Ga2S3 [Cm] was studied in HSE06, where its calculated band gap Eg equals 2.63 eV. In the lab, Ga2S3 (Cc) shows a band gap of 3.2 eV. MgNa2SnS4 [I-4] (on the lattice of MgNa2SnSe4) was studied in DSH, where its calculated band gap Eg equals 4.26 eV. Within r²SCAN, Zr3MoSe6 [R-3] is found to have a calculated band gap Eg of 0.00 eV. AuVF6 [R-3] (+3% uniaxial strain along [0001]) was studied in GW (G0W0@PBEsol), where its calculated band gap Eg equals 2.50 eV. Zr4LiC2Bi [P-6m2] was studied in HSE06, where its calculated band gap Eg equals 0.00 eV. Within r²SCAN+rVV10, MnPtSeS3 [Cm] is found to have a calculated band gap Eg of 0.00 eV. Within vdW-DF2, UO2Br [Cmcm] (+2.4% uniaxial strain along [100]) (remark: doubtful: the gap is so narrow that the bands may be crossed or inverted) is found to have a calculated band gap Eg of 0.04 eV. Within TM, rutile molybdenum dioxide (+1.5% biaxial strain in the (110) plane, other dimensions held) is found to have a calculated band gap Eg of 0.00 eV.